DFT results

crystal & symmetry & case & theory & electronic DOS in a window of about ±0.2 eV centered on the Fermi energy [states/eV per atom] & spin polarisation near the Fermi level [%] & largest local magnetic moment (spin contribution) [μB] \\
\hline
CuAg2FeO4 & P2/m & +6.75% [010]/[001] shear strain & r2SCAN & 0.189 & -22.59 & 1.745 \\